Task: estimate the r2SCAN+rVV10 result for a surface Hf atom (bonded to 6 O, and to Cl of the adsorbate; 1.6 Å below the adsorbate-free surface's top heavy atom; one of 2 alike) beside the adsorbed product of the step O-H* + TaCl5 → O-TaCl4* + HCl on hydroxylated monoclinic HfO2(-111) surface (2.3 terminal OH/nm², 2.3 bridging OH/nm²) (coverage 0.76 × 10¹⁴ cm⁻²) (remark: the product may have lower forms).
Answer: shortest Hf–O bond length 1.98 angstrom, d_max(Hf–O) 2.43 angstrom and bond length between surface Hf and adsorbate Cl 2.59 angstrom